crystal	space group	system	functional	remark	result
monoclinic W2Mo2S7Se	Pm, #6	(001) in-plane biaxial strain of -2.4%	r2SCAN+D3(BJ)	doubtful	m_e* 0.68 m0
MoRe3S4Te4	R3m	-	r²SCAN	-	V/N 22 Å³ per atom